Computed values

Within DFT (r2SCAN), titanium substituted for silicon at the (114)[1$\bar{1}$0] symmetrical tilt grain boundary in C11b-structured WSi$_{2}$ (Γ = 1/0.82 atoms/nm²) (remark: not checked against measurements) is found to have a solute binding energy at the most stable site relative to a substitutional site in bulk WSi$_{2}$, negative if bound of -1.48 eV.
Within DFT-PBEsol, Al substituting for W at the coincidence interface of tetragonal WSi2(110) with Ti-terminated TiN(111) (one solute atom per 0.71 nm², matched at 4:9 surface cells, rotated by 0.2°, TiN strained by 1.2% and 0.4%) (remark: not checked against measurements; an idealized interface, with no sites tried inside the TiN) is found to have a solute binding energy at the most stable site relative to a substitutional site in bulk WSi$_{2}$, negative if bound of -2.32 eV.
Within DFT (r2SCAN), Si substituting for W at the coincidence interface of tetragonal WSi2(110) with Si-terminated 3C-SiC(111) (substituting on the most compressed W site, one antisite atom per 0.71 nm², matched at 4:9 surface cells, rotated by 0.2°, SiC strained by -1.7% and -2.5%) (remark: not checked against measurements; an idealized interface, with no sites tried inside the SiC) is found to have a solute segregation energy, referenced to a substitutional site in bulk WSi$_{2}$ (negative values favour segregation) of -2.40 eV.
Sb substituting for Si at the coincidence interface of tetragonal WSi2(110) with Ta-terminated WC-type TaN(0001) (one solute atom per 0.71 nm², matched at 4:9 surface cells, rotated by 0.2°, TaN strained by 3.1% and 2.3%) was studied in DFT-PBEsol (remark: not checked against measurements; an idealized interface, with no sites tried inside the TaN), where its solute binding energy at the most stable site relative to a substitutional site in bulk WSi$_{2}$, negative if bound equals -0.63 eV.